crystal	system	functional	remark	result
clean W(110)	C atom (bonded to 3 H and C; 2.8 Å above the adsorbate-free surface's top heavy atom) of intact adsorbed ZnEt2, coverage 0.88 per nm²	r²SCAN+rVV10	at best metastable, as a reacted form is lower	min. C-H bond distance 1.09 Å; largest bond length d(C–H) 1.12 Å; C–C bond length 1.52 Å
clean Mo(110)	C atom (bonded to 3 H and C; one of 8 alike) of intact adsorbed Hf(NEt2)4, coverage 0.65 per nm²	r²SCAN+rVV10	-	min. C-H bond distance 1.09 Å; largest bond length d(C–H) 1.10 Å; C–C bond length 1.51 Å; z − z(top heavy atom of the adsorbate-free surface) 3.3 Å